First-principles data

We ran RPBE//rev-vdW-DF2 on SiH₃Cl_ad → SiH₂Cl_ad + H_ad on TiSi₂(021) (C49 phase, Si termination, axes b > c > a) (remark: the saddle has no imaginary mode on a rigid slab) and found that its transition-state energy relative to the gas-phase reactant is 0.45 eV.
When Ti on Ga's site in CuAu-I ordered InGaAs2 (space group P-4m2) (an ordered alloy, in its lowest form at each charge) is calculated with hybrid DFT (HSE06) (remark: not checked against measurements), the donor level (0/+) above Ev is 0.20 eV, the pressure derivative of the (+1/0) level position above the valence-band maximum is 5 meV/GPa and the d(EC − ET)/dp, +1/0 level is 99 meV/GPa.
When an O atom (bonded to 1 In, 1 Ga and 2 Zn; 3.55 Å from the defect) at an O vacancy holding two H (charge +2; as one H on metal and a hydroxyl; the missing O was bonded to 1 In, 1 Ga and 1 Zn; nearest metals Ga at 1.8 Å, In at 2.4 Å, Zn at 2.5 Å, Zn at 3.0 Å and Ga at 3.6 Å) in InGaZnO₄ with an amorphous structure is calculated with DFT (r2SCAN) (remark: not checked against measurements; a learned potential made the glass; without the cell's charged background, about 0.2 eV higher per unit of positive charge; with the core hole its sign may differ), the initial-state oxygen 1s core-electron binding energy minus its mean value in the film without defects is 0.73 eV and the O 1s binding energy shift without final-state effects, relative to the same atom in the absence of the defect is 0.13 eV.
When a free-standing (-101) film of 8 cation layers cut from monoclinic (P21/c) Hf0.5Zr0.5O2 (Hf and Zr in alternate planes, with 1 H2O taken up on each face per 35 Å² cell) is calculated with one-shot HSE06 on r²SCAN+rVV10 orbitals and geometries (remark: not checked against measurements; sensitive to the arrangement of H; the k-mesh can miss a band edge), the E_vac − E_CBM(bulk) averaged over both faces is 2.25 eV.
When the gas-phase reaction SiCl3CH3 → SiCl2CH2 + HCl is calculated with ωB97M(2)//PBE0-D3(BJ), the reaction enthalpy at 298 K is 344.5 kJ mol⁻¹.
We ran rev-vdW-DF2 on CH2CHCCH adsorbed on Mo(321) (remark: this method missed its lab check) and found that its ΔE_ads (negative for stable adsorption) is -5.03 eV and its formation energy relative to CH₄(g) and H₂(g) is 1.87 eV.
When the gas-phase reaction Ga(tBu)Cl2 → GaHCl2 + Me2C=CH2 is calculated with r²SCAN-D4//PBE0-D3(BJ) (remark: the same calculation in ωB97M-V missed its lab check), the Δ‡H at 298 K (one step) is 184.5 kJ mol⁻¹.
When Sn in place of one Ir atom 4.4 Å below the Ir(111) surface is calculated with r²SCAN+rVV10 on rescaled rev-vdW-DF2 geometries (remark: the same calculation in rev-vdW-DF2 missed its lab check on pure metals), the energy change on replacing one iridium atom with tin (source: solid α-tin, sink: solid iridium) is 0.63 eV.
We ran optB88-vdW on rev-vdW-DF2 geometries on an ordered monolayer of the thiol C12H10S (R-SH → RS* + ½ H2, R = biphenyl-4-yl) on bare Ru(0001) surface (molecules packed at 4.54 per nm², 2 to a cell) (remark: not checked against measurements; noisy by about 0.05 eV) and found that its Φ_bare is 5.32 eV.
We ran RPBE//PBE0-D3(BJ) on the gas-phase reaction Ir(cod)Cp → IrCp + cod (cod: 1,5-cyclooctadiene) (remark: not checked against measurements) and found that its reaction enthalpy at 298 K is 407.5 kJ mol⁻¹.
When the reaction Ta(HI)(NH)I2* → Ta(NH)I2* + HI* on N-terminated ε-TaN(10-11) is calculated with rev-vdW-DF2 (remark: this method puts whole depositions too far uphill), the ΔEr (each adsorbed species calculated separately) is -0.91 eV.
When a short-circuited VN(111)/ZrO₂(111)/VN(111) capacitor with a ferroelectric Pca2_1 film and N-terminated electrodes (monodomain film of 6 cation layers, rocksalt VN electrodes strained to the film lattice, sharp interfaces, P relative to cubic fluorite) is calculated with HSE06 band edges on the r²SCAN+rVV10 line-up (remark: this method missed its lab check; the electrode is strained by up to 6.5%; an electrode reconstructed), the n-type SBH (polarization away from the interface) is 1.53 eV, the φBn at the interface where P points from the film into the electrode is 1.89 eV, the p-type SBH (polarization away from the interface) is 4.01 eV and the hole barrier height for polarization directed toward the interface is 3.65 eV.
When the (114)/[11̄0] STGB in C11b WSi₂ is calculated with r²SCAN + Landauer transport (remark: this method missed its lab check on pure metals' clean boundaries; sensitive to the cell, as the crystal has few channels; may not be converged), the areal resistance is 7.04 fΩ m², the mean probability of electron backscattering at the interface is 52.0 % and the conductance per area from the Landauer formula is 0.07386 ×10¹⁵ S/m².
We ran r²SCAN+SOC + Boltzmann transport with a constant relaxation time on WC-type molybdenum monocarbide (r2SCAN-relaxed structure) (remark: the same calculation in r2SCAN missed its lab check on Hall coefficients for a constant mean free path) and found that its ordinary RH (B ∥ a, B → 0, 295 K) is 5.79 ×10⁻¹⁰ m³/C, its ordinary Hall coefficient R0 in the low-field limit (T = 295 K, H ∥ c, negative for electrons) is 8.16 ×10⁻¹⁰ m³/C and its direction-averaged ordinary low-field Hall coefficient RH at 295 K (negative for electrons) is 6.58 ×10⁻¹⁰ m³/C.
When C₂H₄ on Cl-terminated Si₀.₅Ge₀.₅(100)-(2×1), with one Cl per dimer atom (molecularly adsorbed at 0.82 per nm²) is calculated with RPBE-D3//r²SCAN+rVV10 (remark: not checked against measurements; one random arrangement of the alloy; at best metastable, as a reacted form is lower in r2SCAN+rVV10), the binding energy to the surface (negative if bound) is -0.17 eV.
We ran r²SCAN+rVV10 on individual Hf atom on a free-standing 1H-WSe₂ membrane with a single-atom W vacancy (remark: this method missed its lab check) and found that its maximum binding energy over all sites, relative to the free atom (positive = bound) is 13.21 eV, its ΔE at the most stable site vs. bulk Hf is -6.52 eV and its energy relative to an adatom on the pristine sheet at its deepest site is -11.43 eV.